Simulation summary

Task: estimate the DFT-r2SCAN result for Cu3SbTe4 (space group #42).
Answer: average volume per atom 27.9 Å^3/atom

Q: What does DFT-r2SCAN give for HfVGa (space group Imma)?
A: The electronic DOS in a window of about ±0.4 eV centered on the Fermi energy is 0.876 states/eV per atom.

Q: What does r²SCAN+D3(BJ) give for ruthenium replacing niobium in 1T-NbS2 (1/9 substitution)?
A: The electronic DOS in a window of about ±0.4 eV centered on the Fermi energy is 0.391 states/eV per atom.

Q: What does DFT-PBEsol give for a neutral strontium vacancy (next to 12 Sr) in ordered Sr0.375Ca0.625 (space group #166) (32-atom supercell, Ca-rich conditions)?
A: The E_f is 1.03 eV.

Q: What does PBEsol+DMFT give for Fe6AlSi (space group #123)?
A: The maximum PM-phase persistent d-shell moment is 1.659 μB and the largest instantaneous d-shell moment m_inst is 2.257 μB.

Task: estimate the SOGGA11 result for bismuth replacing lead (site 1 of 3) in Pb3CdSn2Se6 (space group #1) (1/6 substitution).
Answer: theoretical gap between the highest occupied and lowest unoccupied levels 0.000 eV

Task: estimate the DFT-PBEsol result for NbPtGe (space group #187).
Answer: average volume per atom 15.7 Å^3/atom

Task: estimate the DFT-r2SCAN result for a neutral carbon interstitial defect in Y6AlSb2 (space group #189) (27 atoms per supercell).
Answer: largest displacement magnitude among host-lattice atoms 0.629 angstrom